Compound	Functional	Remark	Result
one Ru ad-atom on Ru(0001) covered by 1.0 ML of pseudomorphic Al	r²SCAN+rVV10	not checked against measurements; the added element's arrangement is assumed	adatom migration barrier for hopping in the most favorable direction 0.373 eV
a single Cu adatom on Cu(100) with Pt in a quarter of its top layer	RPBE	not checked against measurements; the added element's arrangement is assumed	adatom migration barrier for hopping in the most favorable direction 0.563 eV; activation barrier for atomic exchange between the adatom and the surface layer 1.041 eV
single Ru adatom on Ta(110) with 0.25 ML Pt substituted into the top layer	RPBE	not checked against measurements; the added element's arrangement is assumed	adatom migration barrier for hopping in the most favorable direction 0.996 eV; activation barrier for atomic exchange between the adatom and the surface layer 0.813 eV
single Cu adatom on W(110) with 0.25 ML Mo substituted into the top layer	RPBE	not checked against measurements; the added element's arrangement is assumed	adatom migration barrier for hopping in the most favorable direction 0.321 eV
single Ru adatom on a coherently strained Nb bilayer on a substrate of Mo(110)	RPBE	not checked against measurements; the added element's arrangement is assumed	adatom migration barrier for hopping in the most favorable direction 0.411 eV
a single Ir adatom on one layer of pseudomorphic Cu on Ir(111)	PBEsol	not checked against measurements; the added element's arrangement is assumed	adatom migration barrier for hopping in the most favorable direction 0.163 eV; activation barrier for atomic exchange between the adatom and the surface layer 0.159 eV